DFT results

orthorhombic TaTiCN in Pmn2$_1$ / GGA-PBEsol / mean density of states in a window of roughly ±0.2 eV centred on E$_F$ 0.277 states/eV per atom / Voigt–Reuss–Hill shear modulus 158.5 GPa / VRH-averaged elastic modulus E 405.7 GPa / Poisson's ratio ν$_H$ in the Hill approximation 0.280 / v$_L$ (polycrystal) 7.064 km s⁻¹ / transverse acoustic velocity v$_T$ in polycrystalline form 3.907 km s⁻¹
monoclinic TeSe$_2$ in C2/m, +1% uniaxial strain along [001] / r2SCANh / calculated energy gap 0.8 eV
orthorhombic ZrSiGe$_2$O$_8$ in Immm, at 5 GPa / GGA-PBEsol / minimum optical phonon frequency ω$_{min}$ at the Γ point (imaginary modes negative) -91.20 cm⁻¹
Cs2SiCl6 in Fm-3m / GGA-PBEsol (remark: doubtful) / hole effective mass (harmonic mean over directions) 2.075 mₑ
tetragonal BiGaO$_2$S in P4mm / r2SCAN+D3(BJ) / minimum optical phonon frequency ω$_{min}$ at the Γ point (imaginary modes negative) 109.4 cm⁻¹ / average high-frequency dielectric constant 6.443 / n$_∞$ (orientational average) 2.538 / linear birefringence (e-ray index minus o-ray index) -0.269
Hg3STe2 in Cc / PET-MAD-S 1.6 (machine-learned potential) / Debye temperature derived from elastic moduli 142.6 K
rhombohedral BaNiSi$_2$ in R3m / r²SCAN / mean atomic volume 21 Å³/atom
trigonal HfTiGe$_2$C$_4$ in P3m1 / GGA-PBEsol (remark: without LO-TO splitting) / maximum zone-center phonon frequency (no LO-TO splitting) 742 cm⁻¹
Lu2OSeF2 in R-3m, +2% biaxial strain in the (11-20) plane, other dimensions held / GGA-PBEsol (remark: doubtful: two programs disagree under PBEsol) / strain energy 9.311 meV per atom
hexagonal RbCsIn$_2$Se$_4$ in P$\bar{6}$m2 / vdW-DF3-opt2 (remark: doubtful: it includes the strain energy of another functional's geometry) / E$_{form}$ -0.9 eV/atom
BaIr in R-3m, at 2 GPa / r2SCAN+D3(BJ) / mean atomic volume 32 Å³/atom
rhombohedral ScIn$_3$Te$_6$ in R3 / WC (remark: doubtful: it includes the strain energy of another functional's geometry) / E$_{form}$ -0.4 eV/atom
tetragonal Pd$_5$GeSi$_4$ in P4/mmm, on the lattice of Ru5GeSi4 / GGA-PBEsol / calculated energy gap 0.0 eV
B1 aluminium nitride, at 15 GPa / PBEsol on HSE06 bands + SOC / μ$_n$ (directional avg., T = 300 K) 529.5 cm²/(V s) / hole mobility at 300 K averaged over x, y and z 89.90 cm²/(V s) [measured: AlN (P63mc) at ambient pressure: electron mobility 426 cm²/(V s); AlN (wurtzite, P63mc) at ambient pressure: hole mobility 14 cm²/(V s) (highest value)]
Pt5Pd in P4/mmm / LAK / mean atomic volume 16 Å³/atom
rhombohedral LiScSn$_2$O$_6$ in R3, +2.4% uniaxial strain along [0001] / ωB97X / calculated E$_g$^dir 9.126 eV / strain energy 4.075 meV per atom / axial stress under uniaxial loading (tensile positive) 4.979 GPa
rocksalt zinc monoxide in Fm$\bar{3}$m, +1.5% uniaxial strain along [001], other dimensions held / r²SCAN / strain energy 1.683 meV per atom / axial stress under uniaxial loading (tensile positive) 3.502 GPa
tetragonal GeSi$_2$ in I4$_1$/amd, +2% uniaxial strain along [100] / r²SCAN / calculated energy gap 0.5 eV
rhombohedral InGa$_5$TlSb$_7$ in R3m / r2SCAN+SOC / mean atomic volume 31 Å³/atom
tetragonal Ga$_2$S$_2$Te in I4$_1$md / r²SCAN / static ε$_r$ 8
monoclinic HgIn$_2$PbCl$_4$ in C2/m / r²SCAN / hole effective mass (harmonic mean over directions) 0.658 mₑ
tetragonal Li$_6$BiSb in P4/mmm, 1 + 1 superlattice / GGA-PBEsol / electron effective mass 0.34 mₑ
rhombohedral In$_2$Sc$_3$N$_5$ in R3m / r²SCAN / hole effective mass (harmonic mean over directions) 0.789 mₑ
InBNP in R3m, at 15 GPa / HSEsol / mean atomic volume 12 Å³/atom